First-principles data

1. TlTaF6 (Fm-3m): SevenNet-l3i5 (machine-learned potential) lowest optical-branch frequency at the BZ center (negative for an imaginary mode) -31.17 cm⁻¹
2. Mg3RhCu2 (P-3m1, #164): PET-OMAD-S (machine-learned potential) lowest optical-branch frequency at the BZ center (negative for an imaginary mode) 88.64 cm⁻¹
3. SnHgSe2 (R3m): rVV10 lowest optical-branch frequency at the BZ center (negative for an imaginary mode) 20.79 cm⁻¹
4. Y3Ru2In (P4/mmm, #123): DFT (PBEsol) lowest optical-branch frequency at the BZ center (negative for an imaginary mode) 65.12 cm⁻¹
5. V2TaNb2C5 (C2/m, #12): PET-OMat-S (machine-learned potential) lowest optical-branch frequency at the BZ center (negative for an imaginary mode) 127.5 cm⁻¹
6. SrFeRhAs2 (I-4m2, #119): DFT (PBEsol) lowest optical-branch frequency at the BZ center (negative for an imaginary mode) 105.6 cm⁻¹
7. CdZn2S2Te (P3m1, #156): SevenNet-l3i5 (machine-learned potential) lowest optical-branch frequency at the BZ center (negative for an imaginary mode) 41.45 cm⁻¹
8. Al2B3As3Sb2 (Imm2, #44): PET-MAD-S 1.6 (machine-learned potential) lowest optical-branch frequency at the BZ center (negative for an imaginary mode) 61.00 cm⁻¹
9. NiAu2Zn2 (C2/m, #12): SevenNet-l3i5 (machine-learned potential) lowest optical-branch frequency at the BZ center (negative for an imaginary mode) 50.06 cm⁻¹
10. Ta5W4Ru (P4/mmm, #123): DFT (PBEsol) lowest optical-branch frequency at the BZ center (negative for an imaginary mode) 45.59 cm⁻¹
11. SnTaNbO6 (Cm, #8): DFT (PBEsol) lowest optical-branch frequency at the BZ center (negative for an imaginary mode) -66.60 cm⁻¹
12. LaRhNiGa2 (P4/nmm, #129): DFT (PBEsol) lowest optical-branch frequency at the BZ center (negative for an imaginary mode) 58.34 cm⁻¹
13. LaGa2Al4 (Cmmm): DFT (PBEsol) lowest optical-branch frequency at the BZ center (negative for an imaginary mode) 92.82 cm⁻¹
14. CuSbSe (Pnma): MACE-MPA-0 (machine-learned potential) lowest optical-branch frequency at the BZ center (negative for an imaginary mode) 22.87 cm⁻¹
15. Ta7Ni6 (R-3m): EAM (force field) lowest optical-branch frequency at the BZ center (negative for an imaginary mode) 31.93 cm⁻¹
16. ZrCu2Ga (Fm-3m, #225): DFT (PBEsol) lowest optical-branch frequency at the BZ center (negative for an imaginary mode) 140.0 cm⁻¹
17. Ca2AgN (Cmcm, #63): DFT (PBEsol) lowest optical-branch frequency at the BZ center (negative for an imaginary mode) 56.43 cm⁻¹
18. Co3Pt2Al (P4/mmm, #123): DFT (PBEsol) lowest optical-branch frequency at the BZ center (negative for an imaginary mode) 81.54 cm⁻¹
19. CoAu5 (P4/mmm, #123): EAM (force field) lowest optical-branch frequency at the BZ center (negative for an imaginary mode) 43.50 cm⁻¹
20. Sc2Pt5Zn (Pbam, #55): MACE-MPA-0 (machine-learned potential) lowest optical-branch frequency at the BZ center (negative for an imaginary mode) 49.06 cm⁻¹
21. ThTlTe2Br (P2_1/m, #11): DFT (PBEsol) lowest optical-branch frequency at the BZ center (negative for an imaginary mode) 16.42 cm⁻¹
22. Ti4TaAl5 (P4/mmm, #123): DFT (PBEsol) lowest optical-branch frequency at the BZ center (negative for an imaginary mode) 68.40 cm⁻¹
23. Hf2TiO6 (P4_2/mnm, #136): MACE-MPA-0 (machine-learned potential) lowest optical-branch frequency at the BZ center (negative for an imaginary mode) 56.91 cm⁻¹
24. Cs2CaCl2I2 (I4/mmm): PET-OMat-S (machine-learned potential) lowest optical-branch frequency at the BZ center (negative for an imaginary mode) 27.64 cm⁻¹